Simulation summary

crystal  symmetry  case  functional  remark  result  experiment
trigonal LuAgMo$_{2}$O$_{8}$  P$\bar{3}$m1, No. 164  at 5 GPa  DFT-HSE06  -  computed minimum vertical band gap 4.760 eV  LuAgMo2O8 (scheelite-type, I41/a) at ambient pressure: band gap 3.08 eV
Lu3S4  I-43d  -  DFT-r2SCAN  doubtful: it includes the strain energy of another functional's geometry  formation energy -2.11 eV atom⁻¹  -
monoclinic Fe$_{2}$Pd$_{2}$Ni$_{3}$  C2/m, No. 12  -  DFT-PBEsol  -  cell volume per atom 12.0 Å³/atom  -
hexagonal lanthanum oxide  -  ε = +2% along [11$\bar{2}$0], all other strain components zero  PET-OMat-S (machine-learned potential)  -  elastic strain energy 3.822 meV per atom; applied uniaxial stress (σ > 0 for tension) 3.632 GPa  -
triclinic La$_{4}$Pd$_{3}$Rh  P$\bar{1}$, No. 2  +2% (001) biaxial strain  HISS  -  near-Fermi-level density of states (DOS, window half-width ≈ 0.4 eV) 0.560 states/eV per atom; elastic strain energy 5.960 meV per atom; average in-plane stress (σ$_{xx}$ + σ$_{yy}$)/2 (tensile > 0) 1.799 GPa  -
tetragonal YTi$_{2}$Co$_{2}$  I4/mmm, No. 139  -  DFT-r2SCAN  -  near-Fermi-level density of states (DOS, window half-width ≈ 0.2 eV) 0.762 states/eV per atom  -
orthorhombic Ti$_{6}$Co$_{5}$Ir  Immm, No. 71  uniaxial strain ε = -1% along [010]  DFT-PBEsol  -  net magnetic moment μ 0.39 Bohr magnetons per atom  -
trigonal ZrTeSe  P$\bar{3}$m1, No. 164  -  DFT-HSE06  doubtful: it includes the strain energy of another functional's geometry  formation energy -1.30 eV atom⁻¹  -
SrTaB4  P6/mmm  -  DFT-r2SCAN  -  near-Fermi-level density of states (DOS, window half-width ≈ 0.2 eV) 0.253 states/eV per atom  -
rhombohedral Mg$_{2}$In$_{3}$GaO$_{8}$  R$\bar{3}$m, No. 166  -  SevenNet-0 (machine-learned potential)  -  formation energy -1.95 eV atom⁻¹  -
monoclinic AlBPSb  Pm, No. 6  -3% (001) biaxial strain  PET-OMAD-S (machine-learned potential)  -  cell volume per atom 18.1 Å³/atom  -
orthorhombic Y$_{2}$S$_{3}$ (yttrium sulfide)  Fddd, No. 70  -1% (001) biaxial strain  DFT-r2SCAN  -  computed minimum vertical band gap 2.179 eV  unstrained Y2S3 (monoclinic, P21/m): band gap 2.58 eV